DFT results

scheelite-type KIO$_{4}$, at T = 300 K
functional: DFT-r2SCAN
phonon thermal conductivity along the a axis: 1.2 W/m-K
lattice thermal conductivity along [010]: 1.2 W/m-K
κ$_{L}$ along c: 1.3 W/m-K

Ca$_{3}$BiO$_{3}$Cl$_{3}$ (Pnma, #62), at T = 300 K
functional: DFT-r2SCAN
κ$_{ph}$: 0.69 W/m-K
phonon thermal conductivity of the isotopically pure crystal: 0.70 W/m-K
lattice thermal conductivity including grain-boundary scattering (100 nm grains): 0.67 W/m-K
thermal diffusivity of the lattice: 0.38 mm²/s
constant-volume heat capacity: 1.83 MJ/(m³ K)
heat-capacity-weighted relative anharmonic linewidth (% of phonon frequency): 5.8

Al$_{4}$CON$_{2}$ (I$\bar{4}$2m, #121), at T = 600 K
functional: DFT-r2SCAN
phonon thermal conductivity along the a axis: 37 W/m-K
lattice thermal conductivity along [010]: 37 W/m-K
κ$_{L}$ along c: 37 W/m-K

Ca$_{2}$CuO$_{2}$F$_{2}$ (I4/mmm, #139), at T = 300 K
functional: DFT-r2SCAN
phonon thermal conductivity along the a axis: 9.0 W/m-K
lattice thermal conductivity along [010]: 9.0 W/m-K
κ$_{L}$ along c: 5.0 W/m-K

Ra$_{2}$MgMoO$_{6}$ (Fm$\bar{3}$m, #225), at T = 300 K
functional: DFT-r2SCAN
κ$_{ph}$: 5.6 W/m-K
phonon thermal conductivity of the isotopically pure crystal: 5.6 W/m-K
lattice thermal conductivity including grain-boundary scattering (100 nm grains): 3.6 W/m-K
thermal diffusivity of the lattice: 2.3 mm²/s
constant-volume heat capacity: 2.41 MJ/(m³ K)
heat-capacity-weighted relative anharmonic linewidth (% of phonon frequency): 2.4

Ca3SnH2 (Cmcm), at 300 K
functional: DFT-r2SCAN
κ$_{ph}$: 2.4 W/m-K
phonon thermal conductivity of the isotopically pure crystal: 2.5 W/m-K
lattice thermal conductivity including grain-boundary scattering (100 nm grains): 1.8 W/m-K
thermal diffusivity of the lattice: 1.8 mm²/s
constant-volume heat capacity: 1.33 MJ/(m³ K)
heat-capacity-weighted relative anharmonic linewidth (% of phonon frequency): 2.2

MgCr$_{2}$Te$_{4}$ (Fd$\bar{3}$m, #227), at T = 600 K
functional: r²SCAN+rVV10
κ$_{ph}$: 3.8 W/m-K
phonon thermal conductivity of the isotopically pure crystal: 3.9 W/m-K
lattice thermal conductivity including grain-boundary scattering (100 nm grains): 2.3 W/m-K
thermal diffusivity of the lattice: 2.6 mm²/s
constant-volume heat capacity: 1.48 MJ/(m³ K)
heat-capacity-weighted relative anharmonic linewidth (% of phonon frequency): 1.5

Ba$_{6}$SeS$_{5}$ (C2/m, #12), at T = 600 K
functional: r²SCAN+rVV10
phonon thermal conductivity along the a axis: 2.6 W/m-K
lattice thermal conductivity along [010]: 2.5 W/m-K
κ$_{L}$ along c: 2.7 W/m-K

BaCa$_{2}$SbP (P4mm, #99), at T = 300 K
functional: r²SCAN+rVV10
phonon thermal conductivity along the a axis: 3.0 W/m-K
lattice thermal conductivity along [010]: 3.0 W/m-K
κ$_{L}$ along c: 1.7 W/m-K

BiPdSbO6 (P312), at 600 K
functional: DFT-r2SCAN
phonon thermal conductivity along the a axis: 3.8 W/m-K
lattice thermal conductivity along [010]: 3.8 W/m-K
κ$_{L}$ along c: 2.9 W/m-K

Ca$_{2}$Mn$_{3}$O$_{8}$ (C2/m, #12), at T = 600 K
functional: r²SCAN+U
phonon thermal conductivity along the a axis: 6.0 W/m-K
lattice thermal conductivity along [010]: 8.8 W/m-K
κ$_{L}$ along c: 9.7 W/m-K

Mg4GeSi (R-3m), at 600 K
functional: DFT-r2SCAN
phonon thermal conductivity along the a axis: 3.5 W/m-K
lattice thermal conductivity along [010]: 3.5 W/m-K
κ$_{L}$ along c: 3.2 W/m-K

ZnPdO$_{3}$ (R$\bar{3}$, #148), at T = 600 K
functional: DFT-r2SCAN
κ$_{ph}$: 5.2 W/m-K
phonon thermal conductivity of the isotopically pure crystal: 5.2 W/m-K
lattice thermal conductivity including grain-boundary scattering (100 nm grains): 3.7 W/m-K
thermal diffusivity of the lattice: 1.4 mm²/s
constant-volume heat capacity: 3.62 MJ/(m³ K)
heat-capacity-weighted relative anharmonic linewidth (% of phonon frequency): 2.6

Zn2InTaN4 (Pmn21), at 300 K
functional: DFT-r2SCAN
κ$_{ph}$: 32 W/m-K
phonon thermal conductivity of the isotopically pure crystal: 35 W/m-K
lattice thermal conductivity including grain-boundary scattering (100 nm grains): 13 W/m-K
thermal diffusivity of the lattice: 14 mm²/s
constant-volume heat capacity: 2.39 MJ/(m³ K)
heat-capacity-weighted relative anharmonic linewidth (% of phonon frequency): 0.56

SbF5 (C2/c), at 300 K
functional: r²SCAN+rVV10
κ$_{L}$ along c: 3.3 W/m-K

LiMoO2 (R-3m), at 600 K
functional: r²SCAN+U
phonon thermal conductivity along the a axis: 4.0 W/m-K
lattice thermal conductivity along [010]: 4.0 W/m-K
κ$_{L}$ along c: 2.4 W/m-K

Mg$_{2}$MnAsO$_{6}$ (P1, #1), at T = 600 K
functional: r²SCAN+U
κ$_{ph}$: 6.0 W/m-K
phonon thermal conductivity of the isotopically pure crystal: 6.0 W/m-K
lattice thermal conductivity including grain-boundary scattering (100 nm grains): 4.8 W/m-K
thermal diffusivity of the lattice: 1.6 mm²/s
constant-volume heat capacity: 3.86 MJ/(m³ K)
heat-capacity-weighted relative anharmonic linewidth (% of phonon frequency): 3.0

AgZn$_{2}$AlTe$_{4}$ (I$\bar{4}$2m, #121), at T = 300 K
functional: r²SCAN+rVV10
κ$_{ph}$: 4.5 W/m-K
phonon thermal conductivity of the isotopically pure crystal: 4.5 W/m-K
lattice thermal conductivity including grain-boundary scattering (100 nm grains): 2.1 W/m-K
thermal diffusivity of the lattice: 3.3 mm²/s
constant-volume heat capacity: 1.36 MJ/(m³ K)
heat-capacity-weighted relative anharmonic linewidth (% of phonon frequency): 1.4

Ca2MnWO6 (R3), 600 K
functional: r²SCAN+U
κ$_{ph}$: 2.2 W/m-K
phonon thermal conductivity of the isotopically pure crystal: 2.2 W/m-K
lattice thermal conductivity including grain-boundary scattering (100 nm grains): 1.9 W/m-K
thermal diffusivity of the lattice: 0.71 mm²/s
constant-volume heat capacity: 3.13 MJ/(m³ K)
heat-capacity-weighted relative anharmonic linewidth (% of phonon frequency): 7.3

K3ScSi2O7 (P63/mmc), at 300 K
functional: DFT-r2SCAN
κ$_{ph}$: 2.4 W/m-K
phonon thermal conductivity of the isotopically pure crystal: 2.4 W/m-K
lattice thermal conductivity including grain-boundary scattering (100 nm grains): 2.2 W/m-K
thermal diffusivity of the lattice: 1.1 mm²/s
constant-volume heat capacity: 2.12 MJ/(m³ K)
heat-capacity-weighted relative anharmonic linewidth (% of phonon frequency): 4.1

Co$_{2}$TeO$_{6}$ (P4$_{2}$/mnm, #136), at T = 300 K
functional: r²SCAN+U
phonon thermal conductivity along the a axis: 36 W/m-K
lattice thermal conductivity along [010]: 36 W/m-K
κ$_{L}$ along c: 56 W/m-K

UP2S7 (Fddd), 600 K
functional: r²SCAN+rVV10
κ$_{ph}$: 0.78 W/m-K
phonon thermal conductivity of the isotopically pure crystal: 0.79 W/m-K
lattice thermal conductivity including grain-boundary scattering (100 nm grains): 0.59 W/m-K
thermal diffusivity of the lattice: 0.51 mm²/s
constant-volume heat capacity: 1.54 MJ/(m³ K)
heat-capacity-weighted relative anharmonic linewidth (% of phonon frequency): 3.4

PtGaCrO$_{6}$ (P4$_{2}$nm, #102), at T = 600 K
functional: DFT-r2SCAN
remark: metallic, and in good metals electrons carry most of the heat; the lattice part leaves out scattering by electrons, so may be too high
κ$_{ph}$: 9.3 W/m-K
phonon thermal conductivity of the isotopically pure crystal: 9.4 W/m-K
lattice thermal conductivity including grain-boundary scattering (100 nm grains): 6.4 W/m-K
thermal diffusivity of the lattice: 2.5 mm²/s
constant-volume heat capacity: 3.76 MJ/(m³ K)
heat-capacity-weighted relative anharmonic linewidth (% of phonon frequency): 2.3

SrAlTaO$_{5}$ (C2/c, #15), at T = 300 K
functional: DFT-r2SCAN
phonon thermal conductivity along the a axis: 4.9 W/m-K
lattice thermal conductivity along [010]: 3.1 W/m-K
κ$_{L}$ along c: 4.7 W/m-K